When a B-for-Mg substitution neighboring an O monovacancy in magnesium oxide (charge +3, Cs symmetry, local vibrational mode: the 2nd highest of 4) is calculated with RPBE at r²SCAN's lattice (remark: its lab check passed, but had no case like this), the harmonic frequency is 1121 1/cm.